First-principles data

non-crystalline In–Ga–Zn oxide with [In]:[Ga]:[Zn] = 2:1:1, O atom (bonded to 2 In and 1 Ga at 1.90 to 2.14 Å), pristine, quenched model 3 by DFT-r2SCAN (remark: such values missed their lab check; a learned potential made the glass) => ¹⁷O quadrupolar coupling constant C_Q 4.13 MHz, asymmetry parameter η of the electric field gradient tensor 0.81
β-Si3N4 (space group P63/m), As on Si's site, net spin 0 μB at charge -1 and 1 μB at charge -2 by HISS (remark: it has rearranged away from the named sites; one charge is never the lowest (negative U)) => ΔQ in the one-dimensional configuration coordinate diagram (-1/-2) 3.44 amu^½ Å, max. atomic displacement, -1/-2 0.36 angstrom
the reaction Al(C2H5)Cl* → Al(C2H5)* + Cl* on Al-terminated Al3Ta(110) by harmonic transition-state theory on RPBE//rev-vdW-DF2 (remark: no saddle was found on the path) => log10 k_fwd (s⁻¹) at 200 °C 9.3, log10 k_fwd (s⁻¹) at 300 °C 10.1, log10 k_fwd (s⁻¹) at 400 °C 10.7
amorphous InGaZnO₄ generated with a cooling rate of 270 K/ps, In atom (bonded to 4 O; to 5 O without the defect; 3.31 Å from the defect) at interstitial H (charge -1; as H on metal; nearest metals Ga at 1.7 Å, In at 2.0 Å, In at 2.7 Å, Ga at 3.1 Å and Ga at 3.1 Å) by LAK on r²SCAN geometries (remark: such values missed their lab check, which had only other elements; a learned potential made the glass; usually not the lowest form at this charge) => ¹¹⁵In quadrupole coupling C_Q (eQV_zz/h) 290 MHz
Sb-substituted polar orthorhombic ZrO₂ with Sb on 12.5% of cation sites and 3.12% of the O sites vacant to compensate it, fully relaxed (zero stress), one Zr₂₈Sb₄O₆₂ SQS realization, single ferroelectric domain, Voigt axes 1 ∥ long lattice vector and 3 ∥ P counted from fluorite by DFT-r2SCAN (remark: not checked against measurements) => 31 component of the piezoelectric stress tensor e -1.71 C m⁻², 32 component of the piezoelectric stress tensor e -5.34 C m⁻², 15 component of the piezoelectric stress tensor e -0.64 C m⁻², 24 component of the piezoelectric stress tensor e 0.66 C m⁻²
gas-phase electron-impact dissociative ionization SnBrI + e⁻ → Br⁺ + SnI + 2e⁻ by B2GP-PLYP-D3(BJ)//ωB97X-D3(BJ) (remark: not checked against measurements) => minimum energy thermochemically required for the reaction at 0 K 14.97 eV
gas-phase dissociative ionization e⁻ + SiMe3Br → SiMe3 + Br⁺ + 2 e⁻ by PBE0-D3(BJ)//ωB97X-D3(BJ) (remark: not checked against measurements) => minimum energy thermochemically required for the reaction at 0 K 16.00 eV
zinc-blende SiGe (space group F-43m), B on Ge's site next to a vacancy of Si, an ordered alloy, charge -1, spin 1, about C3v symmetry, nucleus: B with 3 Si at 2.04 Å, part of the defect, 4.22 Å from the atom with the most spin by DFT-HSE06 (remark: the ground state is unsure) => ¹¹B quadrupolar coupling constant C_Q 4.05 MHz, η_Q 0.00, Voronoi spin population of the atom -0.004 electrons
(Lu,Nb)-codoped HfO₂ in the non-polar Pbcn phase, with Lu on 12.5% and Nb on 12.5% of cation sites, stress-free, Hf₂₄Lu₄Nb₄O₆₄ SQS supercell, one configuration by r²SCAN+rVV10 (remark: not checked against measurements) => short lattice constant of the pseudocubic cell 4.912 angstrom, intermediate axis length of the pseudocubic unit cell 5.207 angstrom, maximum pseudocubic lattice parameter 5.720 angstrom
non-crystalline In–Ga–Zn oxide with [In]:[Ga]:[Zn] = 1:1:2, O atom (bonded to 2 Ga and 1 Zn; 2.49 Å from the defect) at an O vacancy holding one H (charge -1; as H on metal; the missing O was bonded to 2 Ga and 1 Zn; nearest metals In at 1.8 Å, Zn at 2.1 Å, Ga at 2.7 Å, In at 3.0 Å and Ga at 3.1 Å) by HSE06 on r²SCAN geometries (remark: such values missed their lab check; a learned potential made the glass; it may ionize in a larger cell; metals trap two of the electrons, and in HSE06 such forms are almost never as stable as charge +1) => ¹⁷O quadrupolar coupling constant C_Q 6.20 MHz
Nb(110) with 7.3×10¹⁴ cm⁻² F adsorbed on the terrace, etch step *NbOF2 + *F → NbOF3(g) (the Nb is an adatom, and takes F from the terrace), 1.23 nm² surface cell by transition-state theory on rev-vdW-DF2//r²SCAN+rVV10 (remark: not checked against measurements; a higher saddle may lie on the way; its electronic state is in doubt; the products lie above the transition state) => log10 of the rate constant for crossing the barrier (in s⁻¹) at 25 °C 8.9, log10 of the rate constant for crossing the barrier (in s⁻¹) at 250 °C 10.4, log10 of the rate constant for crossing the barrier (in s⁻¹) at 600 °C 11.2
W (space group Im-3m), free-standing 0.67 nm thick (110) film, 3 atomic layers, with 7 O atoms/nm² adsorbed in an ordered layer on the top face, 300 K, current along [001] by PBEsol + non-self-consistent spin-orbit coupling on rescaled r²SCAN geometries (remark: not checked against measurements) => ballistic conductance divided by width (G_b/W) 7.09 G₀/nm, ballistic conductance per unit cross-sectional area 0.821 ×10¹⁵ S/m², Sharvin conductance per unit area relative to the bulk value 0.922, electrical conductivity normalized to the bulk value for the same constant relaxation time 0.613, ballistic conductance ratio G/G_clean (same crystallographic direction) 0.625
amorphous In-Ga-Zn oxide (In:Ga:Zn = 3:1:2), O atom (bonded to 2 In and 2 Zn; to 1 In and 2 Zn without the defect; 3.00 Å from the defect) at interstitial H (charge -1; as H on metal; nearest metals Ga at 1.6 Å, Zn at 2.1 Å, In at 3.1 Å, Zn at 3.2 Å and In at 3.3 Å) by HSE06 on r²SCAN geometries (remark: such values missed their lab check; a learned potential made the glass; usually not the lowest form at this charge; includes a lasting rearrangement of the glass) => ¹⁷O quadrupolar coupling constant C_Q 1.62 MHz
platinum silicide (space group Pnma), (0 1 1) surface, outer planes as cut: Pt2/Pt2/Si2/Si2 at depths of 0.0/0.4/1.2/2.2 Å, axes: 5.7 × 3.6 × 6.0 Å by optB88-vdW//rev-vdW-DF2 (remark: not checked against measurements) => work function 5.23 eV [measured: PtSi (Pnma): work function 5.4 eV (300 K)]
polar o-phase (Pca21) ZrO₂ (001) film with 6 layers of metal ions and vacuum on both sides, polar axis c, each side gains 1 HCl for every 27 Å² cell, face names follow the film's polarization when cut by r²SCAN+rVV10 (remark: not checked against measurements; the film left that phase as it relaxed, and what it became depends on the search; sensitive to the arrangement of H; the k-mesh can miss a band edge) => ionization potential of the positively poled surface 7.25 eV, IP on the negative side of the polarization 7.51 eV, E_vac − E_CBM at the positive polar face 3.29 eV, electron affinity (negative polarization face) 3.55 eV, theoretical VBM–CBM gap (counting any surface states) 3.96 eV
gas-phase reaction Te(NMe2)2 → Te(NMe2) + NMe2 by a collision-limit estimate on CCSD(T)//PBE0-D3(BJ) (remark: not checked against measurements) => upper-limit estimate of log10(k_∞ / s⁻¹) at T = 200 °C -0.2, upper-limit estimate of log10(k_∞ / s⁻¹) at T = 300 °C 3.3, upper-limit estimate of log10(k_∞ / s⁻¹) at T = 400 °C 5.7
zinc blende ZnSe (space group F4̄3m), substitutional copper on the zinc site (CuZn) by DFT-r2SCAN => unpaired electron count at charge 0 1, unpaired electron count at charge -1 0.0
the gas-phase reaction LuBr3 → LuBr2 + Br by PBE0-D3(BJ) (remark: not checked against measurements) => ΔH_diss(298 K) of the bond 435.5 kJ/mol, reaction entropy at 298 K and 1 bar 138 J/(mol K)
AlN(10-10), with one NH2 on each top Al and one H on each top N, band of the antisymmetric N-H stretch of weakly hydrogen-bonded NH2 bonded to Al (4 modes per cell) at the reacting site after the step N-H* + MoO2Cl2 → N-MoO2Cl* + HCl, 0.9 nm² cell by r²SCAN+rVV10 (remark: the product may have lower forms; rough for a hydrogen-bonded group) => anharmonic wavenumber estimated from a Morse potential 3369 cm-1
a 6-atom Ta cluster on bare α-Al2O3(0001), unreacted with the surface by HSE06+D3(BJ)//r²SCAN+rVV10 (remark: the same calculation in r2SCAN+rVV10 missed its lab check; the program warned about an electronic state; the flat form isn't level) => energy of the heaped or upright form less the flat-lying form 0.55 eV
Mo at the Σ11 (113)[1-10] symmetric tilt grain boundary in fcc Ir, substituting for Ir, 1.17 solute atoms per nm² by r²SCAN + Landauer transport (remark: this method missed its lab check on pure metals' clean boundaries; the solute hardly binds there; the solute's site lies off the boundary plane; may not be converged) => solute-induced increase in specific grain boundary resistance 0.060 fΩ m², resistance-area product 0.344 fΩ m², average electron reflection coefficient 41.2 %, Landauer–Büttiker conductance per unit area 1.198 ×10¹⁵ S/m²
alpha-quartz silica (space group P3₂21), substitutional carbon on the silicon site (CSi), charge 0, C2 symmetry, local vibrational mode: the 3rd highest of 6, in a phonon gap by RPBE at r²SCAN's lattice (remark: its lab check passed, but had no case like this) => harmonic vibrational wavenumber 931 cm-1
NH₂- and H-passivated Si(100)-(2×1) with one of each on every dimer and the NH₂ groups lined up on a single side of the row, full inhibitor layer of butanethiol (bound by BuSH + NH2* → C4H9S* + NH3), surface cell area 1.18 nm², 3.4 molecules nm⁻² by r²SCAN+rVV10 (remark: this layer may not form) => largest opening diameter after removal of the most weakly bound molecule 3.3 angstrom, surface coverage θ from the molecules' van der Waals radii 0.92, diameter of the largest gap in the layer 0.7 angstrom, mean top-atom height of the adsorbed molecules above the surface 4.2 angstrom
anion dissociation (InCl₂I⁻ → InClI⁻ + Cl, gas phase) by ωB97M-V//ωB97X-D3(BJ) (remark: not checked against measurements) => energy of dissociation at 0 K 2.79 eV
CH2OH adsorbed on Ni(111) by rev-vdW-DF2 => net charge of the adsorbed species by Bader analysis -0.22 e, work function change upon adsorption at one adsorbate per 0.85 nm² -0.65 eV, ω_max of the adsorbate (harmonic) 3527 cm-1
amorphous HfO2 with 6.7 OH per nm², HfCl4 adsorbed on a full inhibitor layer of ethanethiol (bound by EtSH + OH* → C2H5S* + H2O; 3.3 per nm²), 1.19 nm² cell by rev-vdW-DF2//r²SCAN+rVV10 (remark: not checked against measurements; includes a rearrangement of the surface; one patch of a glass that a learned potential made) => adsorption energy for molecular (undissociated) adsorption, negative if favourable -1.15 eV
zinc-blende AlAs (space group F-43m), interstitial Fe, neutral, 2 unpaired electrons by DFT-r2SCAN => iron–aluminum distance for the 4 closest aluminum neighbors 2.50 angstrom, radial force constant k_r between Fe and each of its 4 nearest Al neighbours 2.5 eV/Å², iron–arsenic distance for the 6 closest arsenic neighbors 2.84 angstrom, radial force constant k_r between Fe and each of its 6 nearest As neighbours 0.7 eV/Å²
wz-AlN:Mg,Si with 8.33% Mg and 8.33% Si as percentages of all cation sites, (0001) growth plane, -3% biaxial strain, disorder represented by a single quasi-random Al₄₀Mg₄Si₄N₄₈ supercell by DFT-PBEsol (remark: the same calculation in r2SCAN+rVV10 missed its lab check) => thickness coupling coefficient kt² 3.0 %
an adatom of K on free-standing monolayer phosphorene by rev-vdW-DF2 (remark: depends on the cell's size; a carrier spreads over the cell; not checked against measurements) => binding energy of the free neutral atom to the sheet (positive if bound) 1.89 eV
polar orthorhombic (Pca21) ZrO2 with Y on 6.25% of the cation sites and compensating vacancies on 1.56% of the O sites, with the dopants filling adjacent cation planes in turn, normal to the polar phase's b axis, stress-free, Zr30Y2O63 cell, uniform polarization reversal through the tetragonal structure by r²SCAN+rVV10 (remark: this method missed its lab check; real films switch at far lower fields) => forward intrinsic coercive field (maximum-slope estimate from the switching path) 8.0 MV/cm, intrinsic coercive field for backward switching, from the steepest slope of the energy path 6.1 MV/cm
Al(C2H5)2Cp adsorbed on Al-terminated Al3Ti(110) by RPBE//rev-vdW-DF2 (remark: the same calculation in rev-vdW-DF2 missed its lab check) => formation energy (against Al(C2H5)2Cp(g)) 0.31 eV, formation energy w.r.t. Al(s) + CH₄(g) + H₂(g) 10.05 eV
gaseous AlMe2(nPr)⁺, doublet, cation of: dimethyl(propyl)aluminium by ωB97X-D3(BJ) => zero point energy (ZPE) 4.450 eV